Simulation summary

Compound  Space group  System  Functional  Remark  Result
Cu2ZnGeS3Te  Cm  neutral zinc on the tellurium site (ZnTe), 32-atom cell  r2SCAN  -  theoretical max. energy gap near EF 0.241 eV; theoretical E_LUMO − E_HOMO 0.241 eV
Hf2Pd9Bi  P4/mmm  neutral bismuth on the palladium site (BiPd) (site 1 of 4), 24-atom cell  r2SCAN  -  density of electronic states g(E) within roughly 0.4 eV on either side of the Fermi level 0.299 states/eV per atom
NaH3O2  Pbca  -  rVV10  doubtful: it relaxed to a cell whose proportions differ from the given one's by over 8%  average volume per atom 9.0 Å3/atom
Pd5Cu2Sb  I4/mmm  (100) face, 10.1 Å film  optPBE-vdW  -  work function 4.88 eV
Ca6AgGa5  Cmmm  (010) face, 15.3 Å film  r2SCAN  doubtful: the cells may differ in a second way, such as a distortion that only some of them made, so their differences needn't come from the stated change  density of electronic states g(E) within roughly 0.2 eV on either side of the Fermi level 0.444 states/eV per atom
Ba2CaRuO6  I4/m  sulfur substitutional on oxygen (SO) (site 1 of 2), 8.33% S  r2SCAN  not the ground state  density of electronic states g(E) within roughly 0.4 eV on either side of the Fermi level 0.349 states/eV per atom; near-EF spin polarization 80.75 %; total spin magnetic moment of the cell 3.998 μ_B; maximum local spin moment 1.434 μ_B
In3Ga3STe5  -  ultrathin sheet  r2SCAN  doubtful  electron affinity 3.92 eV
Sc2LiAlGa  Pmc2_1  -  GAM  doubtful: it relaxed to a cell whose proportions differ from the given one's by over 8%  enthalpy of formation -0.16 eV per atom